Computed values

With HSE06-D3(BJ)//r²SCAN+rVV10, we obtain for the reaction Si-H* + PH2(tBu) → Si-PH2* + isobutane (PH2(tBu) = (tert-butyl)phosphine) on Si(110), with one H on each top Si atom (1.25 nm² cell) (remark: r2SCAN+rVV10 missed its lab check on barriers; from a constrained structure, not a true saddle) an activation energy from the adsorbed state of 3.68 eV and an energy of the transition state with respect to the separated reactants of 3.29 eV.
Calculations on the etch step (*O)Si(OH)3 + H2O(g) + NH3(g) → *OH + NH3(g) + Si(OH)4(g) (H2O breaking the last Si-O back bond, with NH3 as the proton's relay; once the site has reacted with 1 H2O) on (0001)-oriented α-quartz (SiO$_2$) with 9.7 × 10¹⁴ geminal surface hydroxyls per cm² (lateral cell size: 1.44 nm²) with HSE06-D3(BJ)//r²SCAN+rVV10 (remark: r2SCAN+rVV10 missed its lab check on barriers) yield an activation barrier relative to the adsorbed reactants of 0.99 eV and an energy of the transition state with respect to the infinitely separated reactants of -0.28 eV.